gas-phase reaction HF + cyclo[NHSiH2NHSiH2] → NH2SiH2NHSiH2F, second reactant: a molecular model of a silazane ring of two Si; surface modeled: silicon nitride by ωB97X-D3(BJ) (remark: a structure keeps a stray imaginary mode) → reaction entropy at 298 K and 1 bar -107.2 J/(mol K), zero-point contribution to the reaction enthalpy 12.3 kJ/mol